* Sr4Pb4S4TeSe3 (R3m, No. 160): r2SCAN effective mass of electrons 0.26 m_0
* KVCl6 (F-43m): r2SCAN+D3(BJ)-ATM (remark: doubtful) effective mass of electrons 1.73 m_0
* Li2AgAsS4 (I-42m, No. 121): vdW-DF-C09 effective mass of electrons 0.48 m_0
* BiSe2Cl4 (P-1, No. 2): r2SCAN+D3(BJ) (remark: doubtful) effective mass of electrons 3.23 m_0
* Ca2PbI6 (P-31m, No. 162), two-dimensional (2D) nanosheet, 1 monolayer: rVV10 effective mass of electrons 0.71 m_0
* Rb2CaZn2Se2S2 (Cm): r2SCAN+D4 effective mass of electrons 0.28 m_0
* In2SSe2 (C2/m, No. 12), two-dimensional (2D) nanosheet, 1 monolayer: r2SCAN+D3(BJ) effective mass of electrons 0.48 m_0
* Y2TaNbN4O2 (C2, No. 5): LDA effective mass of electrons 0.36 m_0